DFT results

Crystal & Space group & System & Theory & Remark & Result \\
\hline
pseudomorphic Ir/Pd(110) & - & θ = 3 ML & r²SCAN+rVV10 & the program warned about an electronic state; the slab's magnetism may be an artefact & work function 4.80 eV; shortest distance from the first layer to substrate Pd 2.72 Å; Bader charge per atom of the first layer 0.01 e; magnitude of the top layer's Hirshfeld spin moment per atom 0.02 μB; top layer's d-band centre relative to the Fermi level -2.18 eV \\
single nickel atom on free-standing graphene with a C monovacancy under a 6% biaxial tensile strain & - & adatom at its adsorption site, supercell with 71 sheet atoms & r²SCAN+rVV10 & - & work function (on the atom's side) 4.62 eV \\
clean Al(111) surface after uptake of 10.9 N atoms/nm² & - & 0.83 nm² surface cell & r²SCAN+rVV10 & a rebuilt layer, which a real surface needn't reach; this method missed its lab check on level shifts & work function 3.96 eV; change in work function from the unmodified surface -0.23 eV \\
Al$_2$Cu & I4/mcm, #140 & free-standing (110) nanofilm (thickness 0.57 nm), 5 atomic layers, Al termination on both faces, as-cut d$_{12}$ = 1.35 Å to the subsurface Al layer, ordered O overlayer on the top face, coverage 4.9 atoms nm⁻² & PBEsol on rescaled r²SCAN geometries & this method missed its lab check on elements' work functions & work function (mean of the top and bottom faces) 4.94 eV \\
TiSi$_2$ & Fddd, #70 & freestanding nanowire (growth direction [001], diameter 0.79 nm), a < b < c setting, 30 atoms per wire unit cell, composition Ti$_{10}$Si$_{20}$ & RPBE on rescaled r²SCAN geometries & this method missed its lab check on elements' work functions; partly reconstructed from the ideal cut; counted from a Fermi level inside its gap & work function 3.84 eV \\
NH$_3$/Al$_3$Ti(110) adlayer system with Al termination & - & surface cell area 1.4 nm² & rev-vdW-DF2 & at best metastable in rev-vdW-DF2 & work function (5.7 per nm²) 2.23 eV; mean Bader charge per adsorbate (5.7 per nm²) -0.20 e \\
ScAl$_3$ & Pm$\bar{3}$m, #221 & free-standing (111) nanofilm (thickness 0.71 nm), 3 layers of atoms, upper face decorated with ordered chlorine adatoms at an areal density of 3.5 nm⁻² & PBEsol on rescaled r²SCAN geometries & this method missed its lab check on elements' work functions & work function (mean of the top and bottom faces) 4.37 eV \\
pseudomorphic Fe on the (111) surface of fcc Co & - & 1-ML overlayer & r²SCAN+rVV10 & - & work function 5.11 eV; shortest distance from the first layer to substrate Co 2.42 Å; Bader charge per atom of the first layer 0.06 e; magnitude of the top layer's Hirshfeld spin moment per atom 2.80 μB; top layer's d-band centre relative to the Fermi level -1.19 eV \\
clean Cu(110) surface after uptake of 11.2 O atoms/nm² & - & 0.72 nm² surface cell & RPBE//r²SCAN+rVV10 & a rebuilt layer, which a real surface needn't reach; r2SCAN+rVV10 missed its lab check on level shifts; r2SCAN+rVV10's magnetism here may be an artefact & work function 4.54 eV; change in work function from the unmodified surface 0.24 eV \\
NH$_2$/Rh(211) & - & surface cell area 1.07 nm² & rev-vdW-DF2 & lies above a mixture of thinner and denser layers in rev-vdW-DF2 & work function (16.9 per nm²) 3.37 eV; mean Bader charge per adsorbate (16.9 per nm²) -0.26 e \\
Pd adatom on porous free-standing graphene lacking one six-atom ring, the 6 dangling-bond edge atoms each capped by one H & - & adatom at its adsorption site, supercell with 72 sheet atoms & r²SCAN+rVV10 & - & work function (on the atom's side) 3.92 eV \\
bare Co(0001) & - & 0.84 nm² cell & r²SCAN+rVV10 & - & work function 5.11 eV \\
RhSi & P2$_1$3, #198 & free-standing (111) nanofilm (thickness 1.08 nm), 16 atomic layers thick, inequivalent surfaces, Rh termination on top, cleaved 0.81 Å above the next Si plane & RPBE on rescaled r²SCAN geometries & this method missed its lab check on elements' work functions & work function (mean of the top and bottom faces) 4.69 eV \\
Os & P63/mmc & free-standing 1.73 nm thick (0001) film, 8 atomic layers & RPBE on rescaled r²SCAN geometries & this method missed its lab check on elements' work functions & work function 5.13 eV \\
Pt & Fm-3m & free-standing 1.26 nm diameter [110] nanowire, 23 atoms per repeat & r²SCAN on rescaled PBEsol geometries & this method missed its lab check on elements' work functions & work function 5.52 eV \\
pseudomorphic W/Al(111) & - & 1-ML overlayer & r²SCAN+rVV10 & - & work function 5.79 eV; shortest distance from the first layer to substrate Al 2.71 Å; magnitude of the top layer's Hirshfeld spin moment per atom 0.00 μB; top layer's d-band centre relative to the Fermi level 0.16 eV \\
AlRh & Pm$\bar{3}$m, #221 & free-standing (110) nanofilm (thickness 0.63 nm), 3 layers of atoms, upper face decorated with ordered fluorine adatoms at an areal density of 8 nm⁻² & PBEsol on rescaled r²SCAN geometries & this method missed its lab check on elements' work functions & work function (mean of the top and bottom faces) 5.79 eV \\
Ca adatom on suspended graphene with a double vacancy in which 4 of the edge carbons are substituted by O & - & adatom at its adsorption site, supercell with 70 sheet atoms & r²SCAN+rVV10 & - & work function (on the atom's side) 4.10 eV \\
bare (0001) face of ruthenium & - & full inhibitor layer of 1,3-dimethylimidazol-2-ylidene (bound by IMe → C5H7N2* + ½ H2), A = 1.57 nm², θ = 3.8 molecules nm⁻² & r²SCAN+rVV10 & - & work function 1.95 eV \\
I/γ-TiAl(110) (Al-terminated) & - & surface cell area 1.37 nm² & rev-vdW-DF2 & the surface itself rearranges; at best metastable in rev-vdW-DF2; lies above a mixture of thinner and denser layers in rev-vdW-DF2 & work function (5.8 per nm²) 4.91 eV; mean Bader charge per adsorbate (5.8 per nm²) -0.68 e \\
adlayer of dmbd on Al-terminated RuAl(100) & - & 1.61 nm² cell, dmbd: 2,3-dimethylbutadiene & rev-vdW-DF2 & - & work function (2.5 per nm²) 3.56 eV; mean Bader charge per adsorbate (2.5 per nm²) -1.50 e \\
pseudomorphic Rh/Fe(110) & - & θ = 3 ML & r²SCAN+rVV10 & - & work function 5.28 eV; shortest distance from the first layer to substrate Fe 2.55 Å; Bader charge per atom of the first layer -0.20 e; magnitude of the top layer's Hirshfeld spin moment per atom 0.73 μB; top layer's d-band centre relative to the Fermi level -2.18 eV \\
pseudomorphically strained Cu thin film on an adsorbate-free TiC(100) substrate & - & θ = 2 ML & r²SCAN+rVV10 & - & work function 4.44 eV; shortest distance from the first layer to substrate C 1.94 Å; Bader charge per atom of the first layer 0.04 e; magnitude of the top layer's Hirshfeld spin moment per atom 0.00 μB; top layer's d-band centre relative to the Fermi level -1.98 eV \\
pseudomorphic Re/Rh(110) & - & θ = 3 ML & r²SCAN+rVV10 & the slab's magnetism may be an artefact & work function 4.71 eV; shortest distance from the first layer to substrate Rh 2.68 Å; Bader charge per atom of the first layer 0.32 e; magnitude of the top layer's Hirshfeld spin moment per atom 0.01 μB; top layer's d-band centre relative to the Fermi level -0.77 eV \\